DFT results

- Co2GaIr2Ti2Zn (P-4m2): vdW-DF-C09 volume 13.1 Å³/atom
- CoIn3Pt2 (P-3m1): PET-OMat-S (machine-learned potential) (remark: doubtful: the cell is unstable against strain in DFT) bulk modulus 112 GPa